{"compound": "rutile cell of 16 TiO2 formula units in which tellurium replaces 1 of the titanium atoms", "system": "stress-free, space group Cm, the ideal rutile cell's axes a ≤ b", "method": "PBEsol", "remark": "the same calculation in r2SCAN+rVV10 missed its lab check; functionals disagree on how polar it is; the cell is polar, so this may be a frozen ferroelectric's response; undoped rutile TiO2 comes out much too soft", "soft-mode frequency along the a axis [cm^-1]": 23, "wavenumber of the soft transverse optical phonon polarised along b [cm^-1]": 23, "wavenumber of the soft transverse optical phonon polarised along c [cm^-1]": 46, "soft-mode fraction of the ionic dielectric constant along a": 0.19, "relative contribution of the soft mode to the lattice dielectric constant along b": 0.19, "relative contribution of the soft mode to the lattice dielectric constant along c": 0.37}
{"compound": "Al0.67Sc0.33N (wurtzite), Ga content 50% of cation sites", "system": "unstressed, disorder represented by a single Ga24Sc16Al8N48 quasirandom cell", "method": "r2SCAN+rVV10", "mean in-plane Born effective charge of Ga (plane normal to c) [e]": 2.70, "mean Z*33 of Ga (3 ∥ c) [e]": 2.81, "mean in-plane Born effective charge of Al (plane normal to c) [e]": 2.66, "mean Z*33 of Al (3 ∥ c) [e]": 2.72, "mean in-plane Born effective charge of Sc (plane normal to c) [e]": 3.03, "mean Z*33 of Sc (3 ∥ c) [e]": 3.28}
{"compound": "an isolated pair of neutral Na and I atoms", "system": "lowest electronic state found, head-on collision, by centre-of-mass energy", "method": "scalar-relativistic r2SCAN", "remark": "not checked against measurements", "minimum internuclear distance at a collision energy of 1000 eV [Å]": 0.520, "minimum internuclear distance at a collision energy of 3000 eV [Å]": 0.3479}
{"compound": "interstitial Na in Si-rich a-SiN:H (13 at.% H)", "system": "averaged over the lowest-energy site in each cell", "method": "DD-PBE0 on r2SCAN geometries", "remark": "not checked against measurements; the glass is a bond-switching model; charge or spin leaves the guest in some cells", "(+1/0) defect level above the top of the valence band [eV]": 2.81}
{"compound": "HfSi2", "space_group": "Cmcm", "system": "Hf on Si's site paired with one Si vacancy", "method": "PBEsol", "remark": "not checked against measurements", "pairing energy (positive if bound) for Si vacancy and Hf on Si's site [eV]": 0.28}
{"compound": "α-cristobalite SiO2(101) with 4.9 single silanols per nm²", "system": "C atom (in C4H13N2Sn; bonded to 3 H and N; one of 4 alike) of the adsorbed product of the step O-Sn(NMe2)3* → O-SnH(NMe2)2* + MeN=CH2 (earlier: Sn(NMe2)4 binds at O-H and loses NMe2 as HNMe2), coverage 0.61 per nm²", "method": "HSE06 ΔSCF on r2SCAN+rVV10 geometries", "remark": "its lab check passed, but had no case like this; the product may have lower forms", "C 1s binding energy (referenced to the vacuum level of the adsorbate-free surface, calibrated to one measured line) [eV]": 291.65}
{"compound": "adsorbed NbCl5 on hydroxylated anatase-TiO2(001), 4.7 terminal OH/nm²", "system": "not dissociated, surface concentration 0.78E14 cm-2", "method": "r2SCAN+rVV10", "remark": "the real surface's reconstruction is left out", "adsorption-induced deformation energy of the surface [eV]": 0.40, "ΔE_def of the adsorbate [eV]": 0.55, "interaction energy of adsorbate and substrate frozen in their adsorbed geometries [eV]": -2.38, "Ec^nl contribution to E_ads [eV]": -0.45, "adsorption-induced change in zero-point energy [eV]": 0.02, "highest normal-mode wavenumber of the adsorbate in the harmonic approximation [cm^-1]": 409}
{"compound": "TiAl3-type HfGa3", "method": "r2SCAN + Boltzmann transport", "remark": "this method missed its lab check", "phonon-limited electrical resistivity along a at 295 K [μΩ-cm]": 11.1, "electrical resistivity due to phonon scattering at 295 K, current along c [μΩ-cm]": 12.3, "orientationally averaged phonon-limited resistivity at 295 K [μΩ-cm]": 11.4}
{"compound": "CF2 adsorbed on bare W(110)", "system": "coverage 0.88 per nm², intact", "method": "rev-vdW-DF2", "remark": "the same calculation in r2SCAN+rVV10 missed its lab check; at best metastable, as a reacted form is lower in r2SCAN+rVV10", "E_slab+ads − E_slab − E_ads,free [eV]": -2.50}
{"compound": "bare (100)-oriented TiN surface", "system": "ordered monolayer of the phosphonic acid C18H39O3P (R-PO(OH)2 → RPO3* + H2, R = octadecyl), 4.48 × 10¹⁴ molecules/cm², 2 per cell", "method": "BEEF-vdW on rev-vdW-DF2 geometries", "remark": "not checked against measurements; includes a rearrangement of the surface", "grafting energy per molecule from the vapour onto the ungrafted surface (favourable when negative) [eV]": -3.43}
{"compound": "isolated Mn⁰–Ba⁰ atom pair", "system": "lowest electronic state found, unrestricted calculation", "method": "scalar-relativistic r2SCAN", "expectation value of S² at a separation of 1.3 Å": 0.75, "expectation value of S² at a separation of 1.4 Å": 0.75, "expectation value of S² at a separation of 1.5 Å": 0.76, "expectation value of S² at a separation of 1.6 Å": 0.76, "expectation value of S² at a separation of 1.8 Å": 3.87, "expectation value of S² at a separation of 2 Å": 4.12}
{"compound": "gas-phase reaction V(NtBu)Cl3 → V(NtBu)Cl2 + Cl", "method": "ωB97M(2)//PBE0-D3(BJ)", "bond dissociation enthalpy at 298 K [kJ/mol]": 379.8}